Computed values

Crystal  Space group  Functional  Lightness (L*)  CIELAB a*  CIELAB yellow-blue coordinate b*  CIELAB chroma C*
SrCu5As2  Immm  DFT-r2SCAN  66  -6  -6  8
rhombohedral Sc8CS4  R-3m, No. 166  DFT-r2SCAN  74  -2  11  11